First-principles data

missing O atom with N added, near the boundary of amorphous Al2O3 on amorphous In3GaZn2O8, 0.4 Å deep in a-In3GaZn2O8, measured from interface 1; DFT (r2SCAN) (remark: one site in one model; a lower structure may be missing; not checked against measurements); passivation reaction energy at the midgap Fermi level of amorphous In3GaZn2O8, chemical potential set by N2 molecules (negative if exothermic): 3.75 eV; ΔE of the reaction defect + NH3 → passivated defect + 3/2 H2 at EF = midgap of amorphous In3GaZn2O8 (ΔE < 0 exothermic): 4.74 eV
missing O atom with N added, near the boundary of amorphous Al2O3 on amorphous InGa3Zn2O8, 2.6 Å deep in a-InGa3Zn2O8, measured from interface 1; hybrid DFT (HSE06) (remark: one site in one model; includes a wider rearrangement of the stack; a lower structure may be missing; not checked against measurements); passivation reaction energy at the midgap Fermi level of amorphous InGa3Zn2O8, chemical potential set by N2 molecules (negative if exothermic): 2.02 eV; ΔE of the reaction defect + NH3 → passivated defect + 3/2 H2 at EF = midgap of amorphous InGa3Zn2O8 (ΔE < 0 exothermic): 3.13 eV
missing O atom with N added, near the boundary of amorphous HfO2 on amorphous InGa3Zn2O8, 1.0 Å deep in a-HfO2, measured from interface 1; hybrid DFT (HSE06) (remark: one site in one model; includes a wider rearrangement of the stack; a lower structure may be missing; not checked against measurements); passivation reaction energy at the midgap Fermi level of amorphous InGa3Zn2O8, chemical potential set by N2 molecules (negative if exothermic): 1.13 eV; ΔE of the reaction defect + NH3 → passivated defect + 3/2 H2 at EF = midgap of amorphous InGa3Zn2O8 (ΔE < 0 exothermic): 2.24 eV
oxygen vacancy after N addition in the near-interface region of Al2O3 (amorphous) on In2O3(001) (bixbyite), depth into In2O3 (bixbyite) from interface 1: 4.7 Å; HISS (remark: one site in one model; not checked against measurements); ΔEr (exothermic if negative) for passivation with N2 molecules as the atom source or sink, at εF = midgap of In2O3 (bixbyite): 3.05 eV; passivation reaction energy (negative if exothermic) from NH3, releasing 3/2 H2 (Fermi level at mid-gap of bixbyite In2O3): 4.28 eV